Calculations on Li4SbF7 [F-43m] with HSE06 yield a calculated E$_{gap}$ of 5.69 eV. Calculations on RbCu$_{2}$I$_{3}$ [Cmcm] with HSE06 yield a calculated E$_{gap}$ of 3.51 eV. Calculations on Zn2B2O5 [C2] (no spin) with r²SCAN yield a calculated E$_{gap}$ of 3.77 eV. With r2SCANh, we obtain for BeCrF$_{4}$ [C2/c] a calculated E$_{gap}$ of 4.43 eV.